Simulation summary

PBEsol predicts that CuPtAg4 in C2/m has a cell volume per atom of 15.5 A^3/atom.
PBEsol gives MoTiSi2 in Immm, orthorhombic a cell volume per atom of 14.1 A^3/atom.
HSE12s gives InPtNb3Hf in P1, triclinic a cell volume per atom of 18.3 A^3/atom.
HSE06 gives HgNa2GeTeSSe2 in P1, triclinic a cell volume per atom of 27.7 A^3/atom.